First-principles data

the gas-phase silylation Ni(CH2CHCH2)Cp + Si2H6 → Ni(SiH3)Cp + SiH3CH2CHCH2 was studied in ωB97X-D3(BJ), where its length of the newly formed Ni–Si bond in the first product equals 2.32 Å, its Mayer bond order (MBO) of the newly formed Ni–Si bond in the first product equals 0.95, its q_Hirshfeld(Ni) in product 1 equals 0.20 e, its Si–C internuclear separation for the new bond in the second-listed product equals 1.88 Å, its Si-C Mayer BO (bond formed, product 2) equals 1.03 and its Si Hirshfeld charge (product 2) equals 0.31 e.